Simulation summary

Q: What does PBE give for NiPdAs (P-62m)?
A: The density of states within about 0.2 eV of the Fermi energy is 0.691 states/eV per atom.

Q: What does rVV10 give for LaVSe4 (P2/m)?
A: The density of states within about 0.2 eV of the Fermi energy is 0.626 states/eV per atom, the spin polarisation near the Fermi level is 56.93 % and the maximum local spin moment is 1.297 Bohr magnetons.

Q: What does PBE give for TiTaSiGe (Pmm2) (+1.6% biaxial strain parallel to (010))?
A: The density of states within about 0.2 eV of the Fermi energy is 0.496 states/eV per atom.

Q: What does PBEsol give for Zr2TiMoN4 (I-4m2) (-2% biaxial strain in the (001) plane)?
A: The density of states within about 0.2 eV of the Fermi energy is 0.524 states/eV per atom, the E_strain is 19.86 meV per atom and the average in-plane normal stress (+ tensile, − compressive) is -15.62 GPa.

Q: What does WC give for LiZrNbAg (Pmm2)?
A: The density of states within about 0.2 eV of the Fermi energy is 0.950 states/eV per atom.

Q: What does PBEsol give for AgIn (Cmmm)?
A: The density of states within about 0.2 eV of the Fermi energy is 0.282 states/eV per atom and the mean Fermi speed is 12.07 10⁵ m/s.

Q: What does rev-vdW-DF2 give for Zn2SSe (Amm2) (same cell size and shape as Sn2SSe) (remark: doubtful)?
A: The density of states within about 0.2 eV of the Fermi energy is 0.036 states/eV per atom.

Task: estimate the PBEsol result for LaMn2Ag3 (P6/mmm).
Answer: density of states within about 0.2 eV of the Fermi energy 0.833 states/eV per atom, spin polarisation near the Fermi level -42.85 % and maximum local spin moment 3.560 Bohr magnetons

Task: estimate the PBEsol result for Au2VCS (P-6m2).
Answer: density of states within about 0.2 eV of the Fermi energy 0.798 states/eV per atom

Q: What does r2SCAN give for HgRuP2 (R3m) (under an applied pressure of 1.5 GPa)?
A: The density of states within about 0.2 eV of the Fermi energy is 0.730 states/eV per atom and the mean Fermi speed is 4.044 10⁵ m/s.

Task: estimate the PBE+D3(BJ) result for zinc-blende GaBi (F-43m).
Answer: density of states within about 0.2 eV of the Fermi energy 0.101 states/eV per atom

Task: estimate the PBE result for MnFeCo2Ni4 (C2/m).
Answer: density of states within about 0.2 eV of the Fermi energy 1.010 states/eV per atom, spin polarisation near the Fermi level -12.68 % and maximum local spin moment 2.799 Bohr magnetons